At the HSE06 level, a neutral Zn vacancy (next to 4 S) in CdZn2S2Se in R3m (24-atom cell, from the pure elements) (remark: doubtful: it includes the strain energy of another functional's geometry) shows an energy of formation of 4.84 eV.
According to MACE-MPA-0 (machine-learned potential), a neutral vacancy on the aluminum sublattice (12-fold site) in YRhAl5 in No. 123 (56-atom supercell, referenced to the pure elements) has an energy of formation of 2.16 eV.
According to PBEsol, a neutral In vacancy in MgRhIn2 in Cmcm (24-atom cell, from the pure elements) has an energy of formation of 1.56 eV.
According to optB88-vdW, a neutral Sn-on-Pt antisite (site 3 of 4) in Pt9Sn2Bi in P4/mmm (24-atom cell, from the pure elements) (remark: doubtful: it includes the strain energy of another functional's geometry) has an energy of formation of 2.77 eV.
According to PBEsol, a neutral Si vacancy in ScMnRuSi2 in I-4m2 (25-atom cell, from the pure elements) has an energy of formation of 3.43 eV.
At the PBEsol level, a neutral vacancy on the rhodium sublattice in Ca2RhPd3Ge4 in No. 115 (40-atom supercell, referenced to the pure elements) shows an energy of formation of 2.07 eV.
At the r2SCAN level, a neutral carbon antisite on the silicon site (site 2 of 3) in Hf2WSi3C6 in No. 156 (36-atom supercell, referenced to the pure elements) shows an energy of formation of 5.05 eV.
At the PBEsol level, a neutral vacancy on the gallium sublattice (site 4 of 5) in ordered In0.25Ga0.625Al0.125P in No. 156 (48-atom supercell, referenced to the pure elements) (remark: doubtful) shows an energy of formation of 4.25 eV.
According to r2SCAN, a neutral Ag interstitial in Ca2Ag3AlSn4 in P-4m2 (30-atom cell, from the pure elements) has an energy of formation of 1.41 eV.
At the optPBE-vdW level, a neutral Ge vacancy (next to 4 Si) in Sn3Ge2Si3 in P3m1 (32-atom cell, from the pure elements) (remark: doubtful: it includes the strain energy of another functional's geometry) shows an energy of formation of 0.95 eV.
At the HSE06 level, a neutral Ni vacancy (next to 6 Au and 6 Ni) in Ni7Au2 in P-31m (27-atom cell, Au-rich) (remark: doubtful: it includes the strain energy of another functional's geometry) shows an energy of formation of 0.95 eV.
According to BLYP, a neutral vacancy on the magnesium sublattice (site 1 of 2) in Mg7TiH16 in No. 225 (24-atom supercell, referenced to the pure elements) (remark: doubtful: it includes the strain energy of another functional's geometry) has an energy of formation of 1.52 eV.
According to HSE06, a neutral S vacancy (site 2 of 3) in a sheet of TaWS3Se (36-atom cell, from the pure elements) (remark: doubtful: it includes the strain energy of another functional's geometry) has an energy of formation of 2.88 eV.
According to WC, a neutral vacancy on the tellurium sublattice (site 2 of 3) in Sc5Te8 in No. 12 (Sc-rich limit, 26-atom supercell) (remark: doubtful: it includes the strain energy of another functional's geometry) has an energy of formation of -0.56 eV.
According to SCAN+rVV10, a neutral Nb vacancy in Rb3NbSe3Te in R3m (32-atom cell, from the pure elements) (remark: doubtful: it includes the strain energy of another functional's geometry) has an energy of formation of 3.94 eV.
At the HSE06 level, a neutral Ag vacancy in SrYAgSe3 in C2/m (36-atom cell, from the pure elements) (remark: doubtful: it includes the strain energy of another functional's geometry) shows an energy of formation of 1.10 eV.
According to r2SCAN, a neutral vacancy on the magnesium sublattice in Mg2Zr2Ti in No. 139 (65-atom supercell, referenced to the pure elements) has an energy of formation of 1.50 eV.
At the WC level, the neutral silicon self-interstitial in Sr2Zn3Al4Si in No. 115 (30-atom supercell, referenced to the pure elements) (remark: doubtful: it includes the strain energy of another functional's geometry) shows an energy of formation of 2.41 eV.
According to PBEsol, a neutral vacancy on the nitrogen sublattice (next to 2 Mo and 4 Nb) in NbMoN2 in No. 51 (32-atom supercell, referenced to the pure elements) has an energy of formation of 2.92 eV.
At the TM level, a neutral indium antisite on the scandium site in ScInAl in No. 187 (36-atom supercell, referenced to the pure elements) (remark: doubtful: it includes the strain energy of another functional's geometry) shows an energy of formation of 1.89 eV.
At the SOGGA11 level, a neutral S vacancy (site 3 of 4) in GeSb4S7 in P-3m1 (36-atom cell, from the pure elements) (remark: doubtful: it includes the strain energy of another functional's geometry) shows an energy of formation of 0.67 eV.
At the PBEsol level, a neutral Ga vacancy (site 2 of 4) in InGa4AlP6 in Pmm2 (24-atom cell, from the pure elements) shows an energy of formation of 4.39 eV.
According to SCAN+rVV10, a neutral vacancy on the aluminum sublattice (site 1 of 3) in ordered In0.25Al0.75P0.25As0.75 in No. 156 (32-atom supercell, referenced to the pure elements) (remark: doubtful: it includes the strain energy of another functional's geometry) has an energy of formation of 4.55 eV.
According to PBEsol, a neutral Mg vacancy (site 2 of 2) in MgZnSe2 in Cm (under +0.8% of biaxial strain in the (10-10) plane ({211} on the underlying cubic axes), 32-atom cell, from the pure elements) has an energy of formation of 4.81 eV.